Computed values

BaMgTe2O7 [Ama2] by r2SCAN+rVV10 → density ρ 5.73 g/cm^3, E_hull (compound itself excluded from the hull) -9 meV/atom, cohesive energy 4.66 eV per atom
Ca2BiScGe2O9 [P2_1/c] by r2SCAN → density ρ 4.92 g/cm^3, E_hull (compound itself excluded from the hull) 72 meV/atom, cohesive energy 5.42 eV per atom
InGa2Se4 [P-3m1] by r2SCAN+rVV10 → density ρ 5.33 g/cm^3, E_hull (compound itself excluded from the hull) 30 meV/atom, cohesive energy 3.43 eV per atom
Zn3Ga9O16 [P-4m2] by r2SCAN → density ρ 6.12 g/cm^3, E_hull (compound itself excluded from the hull) 43 meV/atom, cohesive energy 4.66 eV per atom, density of states at the Fermi level 0.04 per eV per atom
PdTi4N3 [P63/mmc] by r2SCAN → density ρ 6.36 g/cm^3, cohesive energy 6.25 eV per atom, density of states at the Fermi level 0.602 per eV per atom
VFeCo4Ga2 [I41/amd] by r2SCAN → density ρ 8.66 g/cm^3, E_hull (compound itself excluded from the hull) 11 meV/atom, cohesive energy 4.50 eV per atom, density of states at the Fermi level 0.30 per eV per atom
Ta3H2 [Cccm] by r2SCAN+rVV10 → density ρ 15.46 g/cm^3, E_hull (compound itself excluded from the hull) -2 meV/atom, cohesive energy 6.16 eV per atom, density of states at the Fermi level 0.33 per eV per atom
LiCuSi [Pnma] by r2SCAN → density ρ 3.89 g/cm^3, E_hull (compound itself excluded from the hull) 64 meV/atom, cohesive energy 3.54 eV per atom, density of states at the Fermi level 0.23 per eV per atom